Simulation summary

Crystal	Space group	Theory	Mean Bader charge (Ca) [e]	Mean Bader charge (Ni) [e]	Mean Bader charge (As) [e]	Mean Bader charge (P) [e]
As3Ca2Ni4P	#115	DFT-r2SCAN	1.41	-0.09	-0.62	-0.59